Within HSE06 on r2SCAN geometries, ZnO (hexagonal, P63mc) with 6.25% La occupancy on the Zn site (2.6×10²¹ cm⁻³) (periodically doped with neutral impurities, r2SCAN cell parameters from before doping, excluding SOC) (remark: not checked against measurements) is found to have an energy shift of the top of the valence band on doping, with the cores of the host atoms lined up of 0.016 eV, a band-unfolding weight of the VBM state of 76 %, a lanthanum character of the valence band edge of 0.1 %, a CBM shift upon doping, with host-core alignment of -0.194 eV, a conduction-band-edge spectral weight after doping of 87 % and a fraction of the conduction band edge state on lanthanum of 2.9 %.
SiC (polytype 3C, space group F-43m, dopant As, Si-site dopant occupancy 3.7%, concentration 1.8×10²¹ cm⁻³) (periodically doped with neutral impurities, r2SCAN cell parameters from before doping, excluding SOC) was studied in r²SCAN (remark: not checked against measurements), where its energy shift of the top of the valence band on doping, with the cores of the host atoms lined up equals -0.062 eV, its band-unfolding weight of the VBM state equals 99 %, its arsenic character of the valence band edge equals 0.6 %, its CBM shift upon doping, with host-core alignment equals -0.075 eV, its conduction-band-edge spectral weight after doping equals 100 % and its fraction of the conduction band edge state on arsenic equals 4.6 %.
Within TASK on r2SCAN geometries, InAs:P (F-43m, [P] = 1.1×10²¹ cm⁻³, 6.25% of the As sublattice) (periodic doping, neutral charge state, lattice vectors held at pristine r2SCAN+rVV10 values, SOC off) (remark: not checked against measurements) is found to have an energy shift of the top of the valence band on doping, with the cores of the host atoms lined up of -0.024 eV, a band-unfolding weight of the VBM state of 100 %, a phosphorus character of the valence band edge of 3.9 %, a CBM shift upon doping, with host-core alignment of 0.006 eV, a conduction-band-edge spectral weight after doping of 100 % and a fraction of the conduction band edge state on phosphorus of 3.3 %.
bulk SiGe (F-43m) in which 3.7% of the silicon sites are occupied by tin (impurity density 8.7×10²⁰ cm⁻³) (ordered alloy, periodically repeated neutral dopants, lattice constants fixed at the undoped r2SCAN values, no SOC) was studied in TASK on r2SCAN geometries (remark: not checked against measurements), where its energy shift of the top of the valence band on doping, with the cores of the host atoms lined up equals 0.055 eV, its band-unfolding weight of the VBM state equals 97 %, its tin character of the valence band edge equals 4.6 %, its CBM shift upon doping, with host-core alignment equals 0.002 eV, its conduction-band-edge spectral weight after doping equals 98 % and its fraction of the conduction band edge state on tin equals 1.9 %.
Within LAK on r2SCAN geometries, In2O3 (Ia-3) doped on In sites at an atomic ratio Ti/(Ti + In) = 6.25% (1.9×10²¹ cm⁻³) (periodic neutral impurity centers of point group 2, first coordination shell of 6 O, pristine r2SCAN lattice vectors, non-SOC calculation) (remark: not checked against measurements; another form is close in energy, and other methods may prefer it) is found to have an energy shift of the top of the valence band on doping, with the cores of the host atoms lined up of -0.059 eV, a band-unfolding weight of the VBM state of 86 %, a titanium character of the valence band edge of 0.1 %, a CBM shift upon doping, with host-core alignment of 0.111 eV, a conduction-band-edge spectral weight after doping of 96 % and a fraction of the conduction band edge state on titanium of 1.1 %.
Within r²SCAN, R3m InGaZnO4 with Ge substituted for 6.25% of the Ga atoms (7.7×10²⁰ cm⁻³) (crystal with separate Ga and Zn layers, neutral dopants in a periodic supercell, undoped r2SCAN lattice parameters, without SOC) (remark: not checked against measurements) is found to have an energy shift of the top of the valence band on doping, with the cores of the host atoms lined up of -0.030 eV, a band-unfolding weight of the VBM state of 97 %, a germanium character of the valence band edge of 0.0 %, a CBM shift upon doping, with host-core alignment of -0.085 eV, a conduction-band-edge spectral weight after doping of 99 % and a fraction of the conduction band edge state on germanium of 2.0 %.
Within TASK on r2SCAN geometries, P-4m2 Si3Ge with 2.08% of the Ge atoms replaced by P (2.5×10²⁰ cm⁻³) (ordered alloy, periodically repeated neutral dopants, lattice constants fixed at the undoped r2SCAN values, no SOC) (remark: not checked against measurements) is found to have an energy shift of the top of the valence band on doping, with the cores of the host atoms lined up of -0.017 eV, a band-unfolding weight of the VBM state of 98 %, a phosphorus character of the valence band edge of 0.3 %, a CBM shift upon doping, with host-core alignment of -0.048 eV, a conduction-band-edge spectral weight after doping of 99 % and a fraction of the conduction band edge state on phosphorus of 1.8 %.
Within TASK on r2SCAN geometries, bulk InP (F-43m) in which 3.7% of the indium sites are occupied by germanium (impurity density 7.3×10²⁰ cm⁻³) (periodic doping, neutral charge state, lattice vectors held at pristine r2SCAN+rVV10 values, SOC off) (remark: not checked against measurements; its carriers are neither clearly free nor bound) is found to have an energy shift of the top of the valence band on doping, with the cores of the host atoms lined up of -0.033 eV, a band-unfolding weight of the VBM state of 99 % and a germanium character of the valence band edge of 0.3 %.
Within LAK on r2SCAN geometries, InGaZnO4:Zr (R3m, 11.1% substitution on the In site, [Zr] = 1.4×10²¹ cm⁻³) (crystal with separate Ga and Zn layers, neutral dopants in a periodic supercell, undoped r2SCAN lattice parameters, without SOC) (remark: not checked against measurements) is found to have an energy shift of the top of the valence band on doping, with the cores of the host atoms lined up of -0.004 eV, a band-unfolding weight of the VBM state of 98 %, a zirconium character of the valence band edge of 0.0 %, a CBM shift upon doping, with host-core alignment of 0.081 eV, a conduction-band-edge spectral weight after doping of 97 % and a fraction of the conduction band edge state on zirconium of 0.7 %.
Within HSE06 on r2SCAN+rVV10 geometries, As-doped 2H-MoSe2 (P63/mmc, 6.25% of Se sites substituted, 2.0×10²¹ cm⁻³) (layered bulk crystal, periodic neutral dopants, pristine r2SCAN+rVV10 cell, no SOC) (remark: not checked against measurements) is found to have an energy shift of the top of the valence band on doping, with the cores of the host atoms lined up of 0.385 eV, a band-unfolding weight of the VBM state of 77 %, an arsenic character of the valence band edge of 12 %, a CBM shift upon doping, with host-core alignment of 0.068 eV, a conduction-band-edge spectral weight after doping of 97 % and a fraction of the conduction band edge state on arsenic of 0.6 %.
Within TASK on r2SCAN geometries, InGaZnO4:Lu (R3m, 25% substitution on the In site, [Lu] = 3.1×10²¹ cm⁻³) (crystal with separate Ga and Zn layers, neutral dopants in a periodic supercell, undoped r2SCAN lattice parameters, without SOC) (remark: not checked against measurements) is found to have an energy shift of the top of the valence band on doping, with the cores of the host atoms lined up of -0.021 eV, a band-unfolding weight of the VBM state of 99 %, a lutetium character of the valence band edge of 0.1 %, a CBM shift upon doping, with host-core alignment of 0.272 eV, a conduction-band-edge spectral weight after doping of 95 % and a fraction of the conduction band edge state on lutetium of 2.3 %.
SiGe:Tl (F-43m, [Tl] = 1.5×10²¹ cm⁻³, 6.25% of the Ge sublattice) (ordered alloy, periodically repeated neutral dopants, lattice constants fixed at the undoped r2SCAN values, no SOC) was studied in HSE06 on r2SCAN geometries (remark: not checked against measurements), where its energy shift of the top of the valence band on doping, with the cores of the host atoms lined up equals 0.311 eV, its band-unfolding weight of the VBM state equals 86 %, its thallium character of the valence band edge equals 9.0 %, its CBM shift upon doping, with host-core alignment equals 0.092 eV, its conduction-band-edge spectral weight after doping equals 97 % and its fraction of the conduction band edge state on thallium equals 3.4 %.
Within LAK on r2SCAN geometries, bulk SiGe (F-43m) in which 3.7% of the silicon sites are occupied by bismuth (impurity density 8.7×10²⁰ cm⁻³) (ordered alloy, periodically repeated neutral dopants, lattice constants fixed at the undoped r2SCAN values, no SOC) (remark: not checked against measurements) is found to have an energy shift of the top of the valence band on doping, with the cores of the host atoms lined up of -0.010 eV, a band-unfolding weight of the VBM state of 98 %, a bismuth character of the valence band edge of 4.4 %, a CBM shift upon doping, with host-core alignment of -0.082 eV, a conduction-band-edge spectral weight after doping of 89 % and a fraction of the conduction band edge state on bismuth of 5.5 %.
Cl-substituted SnO2 (P42/mnm, O-site dopant fraction x = 3.12%, N_Cl = 1.7×10²¹ cm⁻³) (periodically arranged neutral dopants, cell fixed to the undoped r2SCAN one, site point group mm2, spin-orbit interaction omitted) was studied in HSE06 on r2SCAN geometries (remark: not checked against measurements; another form is close in energy, and other methods may prefer it), where its energy shift of the top of the valence band on doping, with the cores of the host atoms lined up equals -0.025 eV, its band-unfolding weight of the VBM state equals 94 %, its chlorine character of the valence band edge equals 2.8 %, its CBM shift upon doping, with host-core alignment equals -0.182 eV, its conduction-band-edge spectral weight after doping equals 98 % and its fraction of the conduction band edge state on chlorine equals 1.5 %.
Within LAK on r2SCAN geometries, cerium-doped β-Ga2O3 (C2/m) at a doping level of 9.5×10²⁰ cm⁻³ (2.5% of the gallium sites) (neutral dopant in a periodic supercell, site coordinated by 6 O, undoped r2SCAN lattice parameters, without SOC) (remark: not checked against measurements; dopant states pin the Fermi level, so the carrier count is an estimate) is found to have an energy shift of the top of the valence band on doping, with the cores of the host atoms lined up of -0.003 eV, a band-unfolding weight of the VBM state of 91 %, a cerium character of the valence band edge of 0.4 %, a spin splitting at the top of the valence band (E_minority − E_majority) of 0.000 eV, a CBM shift upon doping, with host-core alignment of 0.105 eV and a conduction-band-edge spectral weight after doping of 94 %.
Within r²SCAN, niobium-doped β-Ga2O3 (C2/m) at a doping level of 9.5×10²⁰ cm⁻³ (2.5% of the gallium sites) (ordered array of neutral impurities, 6 nearest-neighbor O, pure host's r2SCAN lattice, local symmetry C_s, spin-orbit coupling neglected) (remark: not checked against measurements; dopant states pin the Fermi level, so the carrier count is an estimate) is found to have an energy shift of the top of the valence band on doping, with the cores of the host atoms lined up of -0.041 eV, a band-unfolding weight of the VBM state of 97 %, a niobium character of the valence band edge of 0.0 %, a spin splitting at the top of the valence band (E_minority − E_majority) of 0.001 eV, a CBM shift upon doping, with host-core alignment of 0.055 eV and a conduction-band-edge spectral weight after doping of 85 %.
Within HSE06 on r2SCAN geometries, Si3Ge (P-4m2) with 12.5% of the Ge atoms replaced by P (1.5×10²¹ cm⁻³) (ordered alloy, periodically repeated neutral dopants, lattice constants fixed at the undoped r2SCAN values, no SOC) (remark: not checked against measurements) is found to have an energy shift of the top of the valence band on doping, with the cores of the host atoms lined up of -0.115 eV, a band-unfolding weight of the VBM state of 96 %, a phosphorus character of the valence band edge of 2.4 %, a CBM shift upon doping, with host-core alignment of -0.187 eV, a conduction-band-edge spectral weight after doping of 96 % and a fraction of the conduction band edge state on phosphorus of 8.6 %.
In2O3:Lu (Ia-3, [Lu] = 9.5×10²⁰ cm⁻³, 3.12% of In sites) (periodic neutral impurity centers of point group 2, first coordination shell of 6 O, pristine r2SCAN lattice vectors, non-SOC calculation) was studied in TASK on r2SCAN geometries (remark: not checked against measurements; another form is close in energy, and other methods may prefer it), where its energy shift of the top of the valence band on doping, with the cores of the host atoms lined up equals -0.012 eV, its band-unfolding weight of the VBM state equals 97 %, its lutetium character of the valence band edge equals 0.1 %, its CBM shift upon doping, with host-core alignment equals 0.084 eV, its conduction-band-edge spectral weight after doping equals 98 % and its fraction of the conduction band edge state on lutetium equals 0.8 %.
3C-SiC (F-43m) with Te on 1.56% of the Si sites (7.6×10²⁰ cm⁻³) (periodic array of neutral dopants, at the undoped r2SCAN lattice, no spin-orbit coupling) was studied in r²SCAN (remark: not checked against measurements), where its energy shift of the top of the valence band on doping, with the cores of the host atoms lined up equals -0.045 eV, its band-unfolding weight of the VBM state equals 97 %, its tellurium character of the valence band edge equals 0.2 %, its CBM shift upon doping, with host-core alignment equals -0.129 eV, its conduction-band-edge spectral weight after doping equals 98 % and its fraction of the conduction band edge state on tellurium equals 8.4 %.
Within r²SCAN, O-doped GaN (P63mc, 1.39% of N sites substituted, 6.1×10²⁰ cm⁻³) (periodically doped with neutral impurities, r2SCAN cell parameters from before doping, excluding SOC) (remark: not checked against measurements) is found to have an energy shift of the top of the valence band on doping, with the cores of the host atoms lined up of -0.036 eV, a band-unfolding weight of the VBM state of 99 %, an oxygen character of the valence band edge of 0.2 %, a CBM shift upon doping, with host-core alignment of -0.102 eV, a conduction-band-edge spectral weight after doping of 98 % and a fraction of the conduction band edge state on oxygen of 1.2 %.
Within LAK on r2SCAN geometries, P-4m2 Si3Ge with 1.56% of the Ge atoms replaced by P (1.9×10²⁰ cm⁻³) (ordered alloy, periodically repeated neutral dopants, lattice constants fixed at the undoped r2SCAN values, no SOC) (remark: not checked against measurements) is found to have an energy shift of the top of the valence band on doping, with the cores of the host atoms lined up of -0.011 eV, a band-unfolding weight of the VBM state of 98 %, a phosphorus character of the valence band edge of 0.2 %, a CBM shift upon doping, with host-core alignment of -0.035 eV, a conduction-band-edge spectral weight after doping of 98 % and a fraction of the conduction band edge state on phosphorus of 1.9 %.
Within HSE06 on r2SCAN geometries, heavily N-doped diamond (Fd-3m, doping concentration 2.8 × 10²¹ cm⁻³, 1.56% of C lattice sites) (periodic dopant array, charge state q = 0, cell fixed to the undoped r2SCAN lattice, local symmetry 3m, no SOC) (remark: not checked against measurements) is found to have an energy shift of the top of the valence band on doping, with the cores of the host atoms lined up of -0.034 eV, a band-unfolding weight of the VBM state of 96 %, a nitrogen character of the valence band edge of 3.6 %, a spin splitting at the top of the valence band (E_minority − E_majority) of 0.048 eV, a CBM shift upon doping, with host-core alignment of -0.099 eV and a conduction-band-edge spectral weight after doping of 78 %.
Within HSE06 on r2SCAN geometries, 4H-SiC (P63mc) with Al on 2.78% of the C sites (1.3×10²¹ cm⁻³) (periodic array of neutral dopants, site beside 4 Si (quasi-cubic), at the undoped r2SCAN lattice, site symmetry 3m, no spin-orbit coupling) (remark: not checked against measurements; another form is close in energy, and other methods may prefer it) is found to have an energy shift of the top of the valence band on doping, with the cores of the host atoms lined up of -0.172 eV, a band-unfolding weight of the VBM state of 78 %, an aluminum character of the valence band edge of 0.5 %, a spin splitting at the top of the valence band (E_minority − E_majority) of 0.018 eV, a CBM shift upon doping, with host-core alignment of 0.076 eV and a conduction-band-edge spectral weight after doping of 94 %.
Within TASK on r2SCAN geometries, 3C-SiC (F-43m) at a substitutional N doping level of 4.5×10²⁰/cm³ (0.926% of C sites) (periodically doped with neutral impurities, r2SCAN cell parameters from before doping, excluding SOC) (remark: not checked against measurements) is found to have an energy shift of the top of the valence band on doping, with the cores of the host atoms lined up of -0.019 eV, a band-unfolding weight of the VBM state of 98 %, a nitrogen character of the valence band edge of 0.2 %, a CBM shift upon doping, with host-core alignment of -0.036 eV, a conduction-band-edge spectral weight after doping of 99 % and a fraction of the conduction band edge state on nitrogen of 0.5 %.